Computed values

Task: estimate the HISS result for La2Au6Zn in P-3m1.
Answer: average volume per atom 21.8 Å³/atom